{"formula": "tetragonal CaF4Zn", "sg": "No. 88", "case": "neutral vacancy on the calcium sublattice (VCa), calculated in a cell of 24 atoms", "xc": "DFT (PBE)", "mean outward shift of the defect site's first shell of neighbours [Å]": 0.296, "largest shift of a host atom [Å]": 0.562}
{"formula": "tetragonal Cl8Li2MnNa4", "sg": "No. 139", "case": "neutral vacancy on the sodium sublattice (VNa), calculated in a cell of 30 atoms", "xc": "DFT (PBE)", "mean outward shift of the defect site's first shell of neighbours [Å]": 0.013, "largest shift of a host atom [Å]": 0.361}
{"formula": "hexagonal F6Na2Th", "sg": "No. 189", "case": "neutral vacancy on the sodium sublattice (VNa), calculated in a cell of 27 atoms", "xc": "DFT (r2SCAN)", "mean outward shift of the defect site's first shell of neighbours [Å]": -0.053, "largest shift of a host atom [Å]": 0.588}
{"formula": "V6O7F5", "sg": "Amm2", "case": "neutral V vacancy (next to 1 F and 5 O), 36-atom cell", "xc": "DFT (PBEsol)", "mean outward shift of the defect site's first shell of neighbours [Å]": 0.195, "largest shift of a host atom [Å]": 0.288}
{"formula": "rhombohedral Cd2SSe", "sg": "No. 160", "case": "neutral selenium-on-sulfur antisite defect (SeS), calculated in a cell of 28 atoms", "xc": "DFT (PBE)", "mean outward shift of the defect site's first shell of neighbours [Å]": 0.087, "largest shift of a host atom [Å]": 0.089}
{"formula": "trigonal AlInN3Sc", "sg": "No. 156", "case": "neutral vacancy on the nitrogen sublattice (VN) (next to 3 In and 3 Sc), calculated in a cell of 24 atoms", "xc": "DFT (PBE)", "mean outward shift of the defect site's first shell of neighbours [Å]": -0.004, "largest shift of a host atom [Å]": 0.069}
{"formula": "orthorhombic NbSe8TaW2", "sg": "No. 25", "case": "neutral vacancy on the selenium sublattice (VSe) (site 1 of 4), calculated in a cell of 24 atoms", "xc": "rev-vdW-DF2", "mean outward shift of the defect site's first shell of neighbours [Å]": 0.182, "largest shift of a host atom [Å]": 0.352}
{"formula": "Mg5In", "sg": "P-62m", "case": "neutral Mg vacancy (next to 3 In and 9 Mg), 36-atom cell", "xc": "DFT (PBEsol)", "mean outward shift of the defect site's first shell of neighbours [Å]": -0.039, "largest shift of a host atom [Å]": 0.087}
{"formula": "In4PAs2Sb", "sg": "Amm2", "case": "neutral Sb-on-In antisite (next to 2 As and 2 Sb), 32-atom cell", "xc": "DFT (PBE)", "mean outward shift of the defect site's first shell of neighbours [Å]": 0.068, "largest shift of a host atom [Å]": 0.104}
{"formula": "triclinic Al8C3Si3", "sg": "No. 1", "case": "neutral vacancy on the carbon sublattice (VC) (site 3 of 3), calculated in a cell of 28 atoms", "xc": "DFT (PBEsol)", "mean outward shift of the defect site's first shell of neighbours [Å]": -0.054, "largest shift of a host atom [Å]": 0.661}
{"formula": "orthorhombic AgAl2Cu", "sg": "No. 47", "case": "neutral vacancy on the silver sublattice (VAg), calculated in a cell of 32 atoms", "xc": "DFT (PBEsol)", "mean outward shift of the defect site's first shell of neighbours [Å]": -0.059, "largest shift of a host atom [Å]": 0.145}
{"formula": "beta-Nb2N", "sg": "P-31m", "case": "neutral N vacancy (site 2 of 2), 27-atom cell", "xc": "DFT (PBE)", "mean outward shift of the defect site's first shell of neighbours [Å]": 0.015, "largest shift of a host atom [Å]": 0.041}